DFT results

Compound; Symmetry; Case; Functional; Remark; Formation energy [eV]
Cd5Zn3SSe7; R3m; neutral Zn vacancy (site 3 of 3), 48-atom cell, from the pure elements; SevenNet-0 (machine-learned potential); -; 2.76
BaGa2B2O7; Cmcm, #63; neutral V_B defect, 24-atom cell, from the pure elements; BLYP; doubtful: it includes the strain energy of another functional's geometry; 10.30
Ge8S3SeTe4; P1, #1; neutral V_Te defect (site 3 of 4), 32-atom cell, from the pure elements; DFT-HSE06; doubtful: it includes the strain energy of another functional's geometry; 1.63
ordered Hf0.5Ti1.5Cu; P4mm, #99; neutral V_Ti defect (12-fold site), 24-atom cell, from the pure elements; OFR2; doubtful: it includes the strain energy of another functional's geometry; 2.99
Ti2Rh5Si; Pbam, #55; neutral Rh_Si defect, 32-atom cell, from the pure elements; DFT-HSE06; doubtful: it includes the strain energy of another functional's geometry; 3.49
RhPdZnGa; P4mm; neutral Pd-on-Zn antisite, 32-atom cell, from the pure elements; PET-MAD-S 1.6 (machine-learned potential); -; 0.84
InAl7N8; Pm; neutral N vacancy (site 5 of 8), 32-atom cell, from the pure elements; DFT-r2SCAN; -; 6.18
Rb2UO4; I4/mmm; neutral U vacancy, 35-atom cell, from the pure elements; DFT-r2SCAN; doubtful: it includes the strain energy of another functional's geometry; 21.45
Sc4Pd2CuGa; R-3m, #166; neutral Pd_Sc defect (8-fold site), 32-atom cell, from the pure elements; DFT-r2SCAN; -; 0.51
3R-lithium titanium disulfide; -; neutral Li_Ti defect, 52-atom cell, from the pure elements; DFT-PBEsol; -; 1.02
Cd4Zn2S5Te; Cm, #8; neutral V_Cd defect (site 2 of 4), 24-atom cell, from the pure elements; vdW-DF2; doubtful: it includes the strain energy of another functional's geometry; 2.75
CaAg8Zn4; C2/m, #12; neutral Ca_i defect, 26-atom cell, from the pure elements; DFT (LDA); doubtful: it includes the strain energy of another functional's geometry; 0.73
Cs2SeS2; Cmc21, #36; neutral V_Se defect, 40-atom cell, from the pure elements; mBEEF; doubtful: it includes the strain energy of another functional's geometry; 0.78
Pt2Pd4B; Fddd, #70; neutral V_B defect, 28-atom cell, from the pure elements; DFT-HSE06; doubtful: it includes the strain energy of another functional's geometry; 2.24
MgZr5In6; P-1; neutral Zr vacancy (next to 8 In, 1 Mg and 3 Zr), 24-atom cell, from the pure elements; PET-OMAD-S (machine-learned potential); -; 1.32
Pt8Sb; I4/mmm; neutral Sb-on-Pt antisite (next to 11 Pt and 1 Sb), 27-atom cell, Sb-rich; DFT-HSE06; doubtful: it includes the strain energy of another functional's geometry; -1.08
InTe (indium monotelluride); Fm-3m, #225; neutral In_Te defect, 32-atom cell, In-rich; DFT-r2SCAN; -; -0.06
Sr2ZnGa4Al3; P-4m2; neutral Al vacancy (5-fold site), 30-atom cell, from the pure elements; DFT-PBEsol; -; 0.83
SnPt3S4Se4; P3m1, #156; neutral Sn_Pt defect (site 2 of 3), 36-atom cell, from the pure elements; rVV10; -; 0.12
MgCu9In2; C2/m, #12; neutral B_i defect, 36-atom cell, from the pure elements; DFT-HSE06; doubtful: it includes the strain energy of another functional's geometry; 1.68
GaB4P4Sb; Imm2; neutral B vacancy (site 2 of 4), 50-atom cell, from the pure elements; DFT-PBEsol; -; 0.69
SrCaSSe; R3m; neutral Sr vacancy, 28-atom cell, from the pure elements; DFT-PBEsol; -; 6.91
CsPb2F5; I4/mmm; neutral O interstitial, 32-atom cell, from the pure elements; r2SCAN+rVV10; -; 1.41
ordered Sn0.125Ge0.75Si0.125; Cm, #8; neutral V_Ge defect (site 6 of 6), 32-atom cell, from the pure elements; DFT-PBEsol; -; 2.31